Computed values

At the PBEsol level, ZrCo6Ge3Si3 in P-6m2 (+2% biaxial strain in the (0001) plane, other dimensions held) (remark: doubtful) shows an energy relative to the unstrained cell of 12.99 meV/atom.
According to LDA, Ge₂Y₂Te₅ in P3̄m1 (biaxially strained by +0.75% in the (0001) plane) has an energy relative to the unstrained cell of 0.871 meV/atom and a mean in-plane stress, positive in tension of 0.622 GPa.
At the MACE-MPA-0+D3(BJ) (machine-learned potential) level, PtS₂ in P3̄m1 (biaxially strained by -1% in the (0001) plane) (remark: doubtful: it relaxed to a cell whose proportions differ from the given one's by over 8%) shows an energy relative to the unstrained cell of 2.257 meV/atom and a mean in-plane stress, positive in tension of -1.902 GPa.
According to PBE, LuTaO₄ in P2/c (+1.5% [100] uniaxial strain) has an energy relative to the unstrained cell of 1.416 meV/atom and a uniaxial stress, positive in tension of 2.475 GPa.
At the PBE level, cubic BaZrO₃ in Pm3̄m ((001)-plane biaxial strain: -2.25%, cell clamped out of plane) shows an energy relative to the unstrained cell of 19.87 meV/atom and a mean in-plane stress, positive in tension of -9.552 GPa.
At the PBEsol level, ordered NbWAs₁.₅P₂.₅ in Cm (-2% [010] uniaxial strain) shows an energy relative to the unstrained cell of 5.069 meV/atom and a uniaxial stress, positive in tension of -5.127 GPa.
At the Stillinger-Weber (force field) level, hexagonal CdS (biaxially strained by -0.8% in the (0001) plane) shows an energy relative to the unstrained cell of 1.388 meV/atom and a mean in-plane stress, positive in tension of -1.136 GPa.
According to PBE, K₂PtBr₄ in P4/mmm (biaxially strained by +2.4% in the (001) plane) has an energy relative to the unstrained cell of 2.797 meV/atom and a mean in-plane stress, positive in tension of 0.530 GPa.
At the PBE level, Ge3Si in P3m1 (+2.4% uniaxial strain along [1-100]) shows an energy relative to the unstrained cell of 4.943 meV/atom and a uniaxial stress, positive in tension of 2.939 GPa.
At the PET-OMAD-S (machine-learned potential) level, ordered Ba₀.₅Ca₀.₅Sb₂ in Pm ((100)-plane biaxial strain: -3%, cell clamped out of plane) shows an energy relative to the unstrained cell of 15.99 meV/atom and a mean in-plane stress, positive in tension of -2.940 GPa.
According to PET-OMat-S (machine-learned potential), GeSiN₂O in P2₁ (biaxially strained by +2.4% in the (001) plane) has an energy relative to the unstrained cell of 12.10 meV/atom and a mean in-plane stress, positive in tension of 5.923 GPa.
At the MACE-MPA-0 (machine-learned potential) level, ScIn₄GaN₆ in C2/m (biaxially strained by -0.8% in the (001) plane) shows an energy relative to the unstrained cell of 1.426 meV/atom and a mean in-plane stress, positive in tension of -2.290 GPa.
At the SevenNet-l3i5 (machine-learned potential) level, RhCo in P6̄m2 (biaxially strained by +1.2% in the (101̄0) plane) shows an energy relative to the unstrained cell of 3.348 meV/atom and a mean in-plane stress, positive in tension of 3.454 GPa.
At the PET-OMat-S (machine-learned potential) level, Pd₇Se₂ in P2₁/c (biaxially strained by -1.2% in the (010) plane) shows an energy relative to the unstrained cell of 1.710 meV/atom and a mean in-plane stress, positive in tension of -1.447 GPa.
At the PET-OMat-S (machine-learned potential) level, WC-type NbN in P-6m2 (-1.2% biaxial strain in the (10-10) plane) shows an energy relative to the unstrained cell of 7.130 meV/atom and a mean in-plane stress, positive in tension of -8.869 GPa.
At the PBE+D3(BJ) level, KAgBr₂ in P3̄m1 (biaxially strained by +1.5% in the (0001) plane) shows an energy relative to the unstrained cell of 1.639 meV/atom and a mean in-plane stress, positive in tension of 0.605 GPa.